Q: What does CCSD(T) with measured sublimation enthalpies give for the reaction MoCp(CO)2(NO)(g) + 11 N2O(g) → Mo(s) + 7 CO2(g) + 5/2 H2(g) + 23/2 N2(g)?
A: The reaction enthalpy at 298 K is -36.01 eV.